When MgLa₃N in Pmmm, no. 47 (-3% biaxial strain parallel to (010)) is calculated with HSE12s, the density of states N(E) averaged over approximately E_F ± 0.2 eV is 0.891 states/eV per atom, the total energy per atom referenced to zero strain is 11.50 meV per atom and the mean biaxial stress (tension positive) is -2.149 GPa.
We ran TM on Ru₄NiAl₅ in C2/m, no. 12 (+3% axial strain in the [010] direction) and found that its density of states N(E) averaged over approximately E_F ± 0.2 eV is 0.490 states/eV per atom.